Li2Na2SeTe in P4mm, No. 99 by DFT (r2SCAN) -> lowest optical phonon at the zone centre (negative if imaginary) -155.3 cm⁻¹, mean electronic relative permittivity 4.534, long-wavelength refractive index (mean over directions) 2.129
Rb2AlH5 in P4/mmm, No. 123 by DFT (r2SCAN) -> lowest optical phonon at the zone centre (negative if imaginary) 71.68 cm⁻¹, mean electronic relative permittivity 2.815, long-wavelength refractive index (mean over directions) 1.678, birefringence (extraordinary less ordinary index) 0.102
Li5GaO4 in P2/m by DFT-PBEsol -> lowest optical phonon at the zone centre (negative if imaginary) 139.1 cm⁻¹, mean electronic relative permittivity 3.443, long-wavelength refractive index (mean over directions) 1.855
ZrTi2Ni3Si3 in P3m1, No. 156, constrained to the ZrTi2Pt3Si3 lattice by DFT (r2SCAN) -> lowest optical phonon at the zone centre (negative if imaginary) 98.71 cm⁻¹
Cr3Ir in Pm-3n, No. 223 by DFT-PBEsol -> lowest optical phonon at the zone centre (negative if imaginary) 99.68 cm⁻¹
Ga in R-3m by hybrid DFT (HSE06) -> lowest optical phonon at the zone centre (negative if imaginary) 37.00 cm⁻¹
BaPdH2 in R-3m, No. 166 by vdW-DF-cx -> lowest optical phonon at the zone centre (negative if imaginary) 69.21 cm⁻¹
wurtzite-derived Zn2PN3 by DFT (r2SCAN) -> lowest optical phonon at the zone centre (negative if imaginary) 130.8 cm⁻¹, mean lattice thermal conductivity at 300 K 28.57 W/(m K), mean lattice thermal conductivity at 300 K with a single isotope of each element 29.95 W/(m K)